| Compound | System | Theory | Remark | Result |
|---|---|---|---|---|
| second transition state in the aqueous cleavage of the Si-H bond of Si(CH3)3-H (a cluster model of hydrogen-rich SiC or SiCO) by F⁻ | 3 further explicit waters, etchant at 1 mol/L, associative path; at this point: Si-H breaks | B3LYP-D4/C-PCM | - | d(Si–H) for the bond to the leaving group 2.451 Å; unsigned wavenumber of the imaginary mode 225 cm-1 |
| the second transition state in the aqueous oxidation of the Si-H bond of Si(SiH3)3-H (a cluster model of silicon) by HO2⁻ | 4 further explicit waters, etchant at 1 mol/L, multistep oxidation; at this point: H-O forms, Si-H breaks and O-O breaks | B3LYP-D4/C-PCM | - | d(Si–H) for the bond to the leaving group 1.583 Å; unsigned wavenumber of the imaginary mode 669 cm-1 |
| first transition state in the aqueous cleavage of the Si-H bond of Si-H on the dimer of a nine-atom cage cut from Si(100) and capped with H (a cluster model of silicon) by NH2O⁻ | 3 further explicit waters, etchant at 1 mol/L, associative path; at this point: Si-O forms | B3LYP-D4/C-PCM | - | d(Si–H) for the bond to the leaving group 1.487 Å; unsigned wavenumber of the imaginary mode 60 cm-1; length of the partially formed Si-O bond 2.483 Å; attack angle relative to the bond to the leaving group 78 degrees |
| second transition state in the aqueous cleavage of the Si-H bond of Si(OH)3-H by F⁻ with NH4⁺ | 3 further explicit waters, etchant at 1 mol/L, its parts already together, associative path; at this point: Si-H breaks and H transfer | B3LYP-D4/C-PCM | - | d(Si–H) for the bond to the leaving group 1.904 Å; unsigned wavenumber of the imaginary mode 633 cm-1 |
| gas-phase ligand exchange between SiH(CH3)3 and SiH4 to form SiH2(CH3)2 and SiH3CH3 | - | ωB97X-D3(BJ) | - | r(Si–H) for the bond formed in the first product 1.49 Å; Mayer bond order of the new Si-H bond in the first product 0.95; Hirshfeld stockholder charge on the first product's silicon atom 0.34 e; r(Si–C) for the bond formed in the second product 1.87 Å; Si-C Mayer BO (bond formed, product 2) 1.10; Hirshfeld charge on Si in the second product 0.31 e |
| first transition state in the aqueous cleavage of the Si-H bond of SiH2(NH2)-H (a cluster model of hydrogen-rich nitride or polysilazane) by OH⁻ | 3 further explicit waters, etchant at 1 mol/L, associative path; at this point: Si-O forms | B3LYP-D4/C-PCM | - | d(Si–H) for the bond to the leaving group 1.497 Å; unsigned wavenumber of the imaginary mode 49 cm-1; length of the partially formed Si-O bond 2.832 Å; attack angle relative to the bond to the leaving group 178 degrees |
| intermediate of the gas-phase oxidative addition TaHCp2 + SiH4 → TaH2(SiH3)Cp2 | spin triplet, original bonds retained alongside the new ones | ωB97X-D3(BJ) | - | Si–H distance (bond broken in the reaction) 1.77 Å; Mayer bond index of the Si-H bond that the reaction cleaves 0.39; r_Ta–Si (bond formed during the reaction) 2.63 Å; Mayer bond order (MBO) of the Ta–Si bond created during the reaction 0.63; r_Ta–H (bond formed during the reaction) 1.81 Å; Mayer bond order (MBO) of the Ta–H bond created during the reaction 0.58 |
| gas-phase protolysis SiH(N(CH3)2)3 + CH3OH → Si(N(CH3)2)3(OCH3) + H2 | - | ωB97X-D3(BJ) | - | length of the reacting Si–H bond in the first reactant 1.49 Å; Mayer bond index for the Si-H bond that reacts in the first reactant 0.97; Hirshfeld partial charge on the Si atom of the first reactant 0.41 e; d(H–O) of the reacting bond in the second reactant 0.96 Å; Mayer bond order of the reacting H-O bond in the second reactant 0.98 |
| gas-phase reaction SiHCl3 + Si(CH3)3(N(CH3)2) → SiCl3N(CH3)2 + SiH(CH3)3 | - | ωB97X-D3(BJ) | - | length of the reacting Si–H bond in the first reactant 1.47 Å; Mayer bond index for the Si-H bond that reacts in the first reactant 0.94; Hirshfeld partial charge on the Si atom of the first reactant 0.35 e; d(Si–N) of the reacting bond in the second reactant 1.74 Å; Mayer bond order of the reacting Si-N bond in the second reactant 1.07; Hirshfeld charge of the silicon atom in the second reactant 0.41 e |
| third transition state in the aqueous oxidation of the Si-H bond of SiF3-H by peracetic acid with HF | 3 further explicit waters, etchant at 1 mol/L, its parts already together, multistep oxidation; at this point: H-O forms, Si-H breaks and O-O breaks | B3LYP-D4/C-PCM | - | d(Si–H) for the bond to the leaving group 1.540 Å; unsigned wavenumber of the imaginary mode 545 cm-1 |
| homogeneous gas reaction in which Rh(CH2CHCH2)(CO) oxidatively adds SiHCl3 to afford RhH(CH2CHCH2)(SiCl3)(CO) | - | ωB97X-D3(BJ) | the bond is only partly broken in the product | Si–H distance in the product (broken bond) 1.86 Å; BO_Mayer(Si–H) of the broken bond in the product 0.36; Rh-Si distance in the product (new bond) 2.24 Å; product Mayer bond order for the newly created Rh–Si bond 0.92; Rh-H distance in the product (new bond) 1.61 Å; product Mayer bond order for the newly created Rh–H bond 0.61 |
| the intermediate in the aqueous cleavage of the Si-H bond of Si(GeH3)3-H (a cluster model of SiGe) by HF2⁻ with NH4⁺ | 3 further explicit waters, etchant at 1 mol/L, its parts already together, associative path; at this point: adduct | B3LYP-D4/C-PCM | - | d(Si–H) for the bond to the leaving group 1.487 Å; internuclear separation R(Si–F) of the new bond 1.873 Å; new bond–leaving group bond angle 87 degrees |
| reactant complex of the gas-phase ligand exchange SiH2Cl2 + Si(CH3)3(N(CH3)2) → SiHCl2N(CH3)2 + SiH(CH3)3 | 2S+1 = 1 | ωB97X-D3(BJ) | - | r_Si–H (bond formed during the reaction) 3.26 Å; Mayer bond order (MBO) of the Si–H bond created during the reaction 0.00 |
| the intermediate in the aqueous cleavage of the Si-H bond of SiH(SiH3)(OH)-H (a cluster model of silicon) by HF | 3 further explicit waters, etchant at 1 mol/L, associative path; at this point: adduct | B3LYP-D4/C-PCM | - | d(Si–H) for the bond to the leaving group 1.491 Å; internuclear separation R(Si–F) of the new bond 1.784 Å; new bond–leaving group bond angle 90 degrees |
| the second transition state in the aqueous cleavage of the Si-H bond of SiH(NH2)2-H (a cluster model of hydrogen-rich nitride or polysilazane) by F⁻ | 3 further explicit waters, etchant at 1 mol/L, associative path; at this point: Si-F forms | B3LYP-D4/C-PCM | - | d(Si–H) for the bond to the leaving group 1.489 Å; unsigned wavenumber of the imaginary mode 133 cm-1; length of the partially formed Si-F bond 2.372 Å; attack angle relative to the bond to the leaving group 76 degrees |
| the second transition state in the aqueous oxidation of the Si-H bond of SiH(SiH3)2-H (a cluster model of silicon) by H2O2 | 4 further explicit waters, etchant at 1 mol/L, multistep oxidation; at this point: H-O forms, Si-H breaks and O-O breaks | B3LYP-D4/C-PCM | - | d(Si–H) for the bond to the leaving group 1.553 Å; unsigned wavenumber of the imaginary mode 565 cm-1 |